{"formula": "RuCp2 adsorbed on Ru(0001) precovered with 1.3 (Cp) per nm²", "case": "supercell area of 1.59 nm²", "xc": "r2SCAN+rVV10//rev-vdW-DF2", "remark": "the same calculation in rev-vdW-DF2 missed its lab check on clean surfaces; it binds differently on the clean surface", "change in adsorption energy from the clean surface (positive if weaker) [eV]": 0.58}